Simulation summary

VC (space group Fm-3m), in tension along [111], other stresses relaxed by r2SCAN (remark: run without spin, though a magnetic state lies lower at the highest stress; past the first instability in r2SCAN) => min. V-C distance at max. stress (neighbors defined at zero strain) 2.25 Å, d_max(V–C) at peak stress over pairs that are neighbors at zero strain 2.25 Å